{"formula": "HF-induced splitting of the Si–N bond in a water-solvated silicon nitride cluster (SiF3-N(SiH3)2)", "case": "1 further explicit water, etchant at 1 mol/L, associative path", "xc": "PBE0-D3(BJ)/SMD//B3LYP-D4", "remark": "this method missed its lab check; the change with temperature is unreliable; ωB97M-V's Si-N barriers are far below those from measured etch rates", "log10 of the Eyring rate constant per bond (s⁻¹) at 80 °C and 1 M etchant": 1.6}
{"formula": "dissociation of adsorbed TiCl4 into TiCl3* and Cl* on Al-terminated Al3Ti(110) bearing 7.1 CH3 per nm²", "case": "1.4 nm² cell", "xc": "rev-vdW-DF2", "remark": "this method missed its lab check on clean surfaces' barriers; the layer has a lower arrangement that the search missed; the surface itself rearranges; the layer rearranges into a higher form than its reference, and a lower one may exist; the search may have missed a lower arrangement of the layer; the layer is metastable; getting through the layer probably has a higher barrier; only an estimate, as no saddle converged", "activation energy from the adsorbed reactant [eV]": 0.22, "E_a,app (from the gas-phase reactant) [eV]": -0.12}
{"formula": "the reaction Si3H8* → SiH3SiH2SiH2* + H* on Si/Ti-terminated Ti5Si3(0001)", "xc": "rev-vdW-DF2", "remark": "the program warned about an electronic state; it probably has a faster way to split", "Si–H distance in the transition state, breaking bond [angstrom]": 2.59, "modulus of the imaginary harmonic frequency of the transition structure on a rigid slab [1/cm]": 400, "net adsorbate charge at the transition state from Bader analysis [e]": -1.16, "zero-point energy contribution to the forward activation barrier [eV]": -0.07}
{"formula": "AlN (aluminum nitride)", "case": "Hf–Ca complex (Hf_Al–Ca_Al), charge +1, spin 1/2, about C1 symmetry, nucleus: N with 4 Al at 1.85 to 1.90 Å, 2.76 Å from the atom with the most spin", "xc": "DD-PBE0 on HSE06 geometries", "isotropic ¹⁴N hfcc [MHz]": 4.38, "¹⁴N dipolar HFCC A_dip (A∥ = A_iso + 2A_dip) [MHz]": 3.82, "¹⁴N nuclear quadrupole coupling constant [MHz]": -0.09, "integrated spin magnetization in the atom's Voronoi volume [electrons]": 0.066}
{"formula": "(-111)-oriented monoclinic ZrO2 after surface hydroxylation (4.5 × 10¹⁴ OH/cm² in bridging sites)", "case": "surface O atom (bonded to 2 Zr; 0.4 Å below the adsorbate-free surface's top heavy atom) beside the adsorbed product of the step O-H* + (O)2Zr(C5H5)(NMe2)* → (O)3Zr(C5H5)* + HNMe2 (earlier: ZrCp(NMe2)3 binds at O-H and loses NMe2 as HNMe2, then the grafted group loses NMe2 as HNMe2 to another O-H), coverage 0.75 per nm²", "xc": "r2SCAN+rVV10", "remark": "the product may have lower forms", "shortest O–Zr bond length [angstrom]": 1.98, "d_max(O–Zr) [angstrom]": 1.99}
{"formula": "amorphous indium gallium zinc oxide with an atomic ratio of In:Ga:Zn = 1:2:1", "case": "O atom (neighbours Ga at 1.83 Å (which has 4 O), Ga at 1.90 Å (5 O), Zn at 1.92 Å (4 O)), defect-free, quenched sample 5, 1 eV broadening, energy scale calibrated to ZnO's measured peak", "xc": "r2SCAN with a full core hole", "remark": "not checked against measurements; a learned potential made the glass", "O K-edge absorption cross section at the 1st of 3 peaks [Mb]": 0.93, "σ_abs at O K-edge peak 2 of 3 [Mb]": 1.06, "O K-edge XANES peak cross-section (peak 3 of 3) [Mb]": 0.44}
{"formula": "normal Hf–O bond near the HfO2/Ge interface on the (001) face", "case": "1.8 Å into the amorphous HfO2 from interface 1, the upper (001) face of Ge against HfO2, total charge 0, reaction: among the atoms of Hf-O + HF, a step that breaks O-Hf, O-Hf, O-Hf, O-Hf, Hf-O and O-H and forms O-Hf and O-H", "xc": "r2SCAN+rVV10", "remark": "one path at one site in one model; not checked against measurements", "energy of the reaction-path starting point relative to the neutral site and HF at infinite separation [eV]": -1.85, "E_FS relative to neutral site + HF(g) [eV]": -2.39}
{"formula": "amorphous indium gallium zinc oxide with an atomic ratio of In:Ga:Zn = 4:1:1", "case": "Zn atom (neighbours O at 1.89, 2.00, 2.02 and 2.06 Å; nearest metal In at 2.98 Å; 3.1 Å from the defect) at an O vacancy (charge +2; the missing O was bonded to 2 In and 1 Ga; nearest metals In at 2.0 Å, Ga at 2.1 Å, In at 2.7 Å, Zn at 3.1 Å and Ga at 3.1 Å)", "xc": "HSE06 ΔSCF on r2SCAN geometries", "remark": "not checked against measurements; a learned potential made the glass; without the cell's charged background, about 0.2 eV higher per unit of positive charge", "Zn 2p chemical shift in binding energy, referenced to the average of all Zn sites in the defect-free film [eV]": 0.27}